Computed values

| formula | symmetry | case | functional | remark | result |
|---|---|---|---|---|---|
| monoclinic HfO2 | P21/c | N on O's site next to Sr on Hf's site, in its lowest form at each charge | DD-r²SCAN | not checked against measurements | (+3/+2) defect level above the top of the valence band 1.29 eV; pressure dependence of the (+3/+2) level above EV, d(ET − EV)/dP -8 meV/GPa; pressure coefficient of the energy separation from the (+3/+2) level up to the CBM 16 meV/GPa |
| α-quartz GeO2 | - | platinum interstitial | r²SCAN with HSE06 band edges | a lower state may be missing; spin-orbit coupling matters here, and is left out; less sure for a partly filled d or f shell; a charge may not be stable; the host's gap may be too narrow | (+1/0) defect level above the top of the valence band 2.92 eV; (+1/0) defect level below the bottom of the conduction band 2.57 eV |
| HfZrO4 | Pc | Sc on Hf's site next to interstitial H, net spin 1 μB at charge -1 and 0 μB at charge -2 | DD-r²SCAN | one charge is never the lowest (negative U) | (-1/-2) defect level above the top of the valence band 3.34 eV; (-1/-2) defect level below the bottom of the conduction band 2.99 eV |
| monoclinic ZrO2 | P21/c | Mn on Zr's site, net spin 3 μB at charge 0 and 4 μB at charge -1 | DFT (r2SCAN) | this method missed its lab check | (0/-1) defect level above the top of the valence band 1.79 eV; (0/-1) defect level below the bottom of the conduction band 2.37 eV |
| 4H-SiC | - | complex of phosphorus at the carbon position and a carbon self-interstitial, at a hexagonal (h) C lattice site, total spin moment 0 μB in the +1 charge state and 1 μB in the 0 charge state | hybrid DFT (HSE06) | may be a broken-symmetry spin state; it has rearranged away from the named sites | (+1/0) defect level above the top of the valence band 2.12 eV; (+1/0) defect level below the bottom of the conduction band 1.02 eV |